Simulation summary

[PET-OMat-S (machine-learned potential)] Al1 Ni1 Tc1 Ti1 (space group No. 216): arithmetic mean of the Voigt and Reuss shear moduli = 87.12 GPa, Young's modulus E in the Hill approximation = 224.4 GPa, C11 = 287.6 GPa, C12 = 120.8 GPa, C44 = 89.70 GPa, Poisson's ratio νH in the Hill approximation = 0.288
[rev-vdW-DF2] Ba2SnI6 (space group R-3m): volume = 47 A^3/atom
[DFT (r2SCAN)] Fe3 Mn1 Sn4 (space group No. 146) (remark: doubtful: it includes the strain energy of another functional's geometry): enthalpy of formation = 0.3 eV atom⁻¹
[DFT (r2SCAN)] Ag1 La1 Mg1 Si2 (space group No. 119): lattice constant a = 4.309 Å, unit-cell edge length c = 10.97 Å, volumetric mass density = 5.336 g/cm³, average nearest-neighbour interatomic distance = 2.661 Å
[DFT (r2SCAN)] Ru2 Si1 (space group No. 189) (remark: doubtful: two programs disagree under PBEsol): optical extinction coefficient at a wavelength of 589 nm = 4.062, optical extinction coefficient at a wavelength of 193 nm = 1.937
[DFT (r2SCAN)] Al1 La12 Zn3 (space group No. 123): volumetric mass density = 6.441 g/cm³, average nearest-neighbour interatomic distance = 3.491 Å, lattice constant a = 4.962 Å, unit-cell edge length c = 19.79 Å, ⟨dNN⟩ (Zn site, 12-fold coordination) = 3.506 Å
[DFT (PBEsol)] HfNb2Si2C5 (space group R3m): enthalpy of formation = 0.1 eV atom⁻¹
[SevenNet-l3i5 (machine-learned potential)] Mn2 O5 Sr3 (space group No. 65) (remark: without LO-TO splitting): top zone-centre optical mode = 400 cm⁻¹
[DFT (PBEsol)] ZnTiF6 (space group R-3) (remark: doubtful): directionally averaged hole effective mass (harmonic mean) = 1.691 mₑ
[GLLB-SC] C2H6Zn (space group P21/c) (remark: doubtful): directionally averaged hole effective mass (harmonic mean) = 2.301 mₑ
[CAM-B3LYP] F1 Na3 O4 Se1 (space group No. 140): calculated band gap Eg = 8.8 eV
[DFT (r2SCAN)] Pd5In (space group C2/m): electronic density of states near the Fermi level (within about 0.2 eV) = 0.767 states/eV per atom
[PET-OMat-S (machine-learned potential)] Au6 In2 Sb1 Sn1 (space group No. 187): enthalpy of formation = 0.0 eV atom⁻¹
[PET-OMat-S (machine-learned potential)] ordered Sn₀.₅Ge₀.₄₃₇₅Si₀.₀₆₂₅ (space group No. 156), (11-20) biaxial strain, ε = +1.5%: volume = 31 A^3/atom
[DFT (r2SCAN)] As1 Ga2 N1 (space group No. 160), (0001) biaxial strain, ε = +0.8%: electronic density of states near the Fermi level (within about 0.2 eV) = 0.109 states/eV per atom, total energy per atom referenced to zero strain = 1.356 meV/atom, average in-plane stress (tensile positive) = 1.562 GPa
[r2SCAN+rVV10] MgWSe4 (space group P2/c) (remark: doubtful: it includes the strain energy of another functional's geometry): enthalpy of formation = -0.5 eV atom⁻¹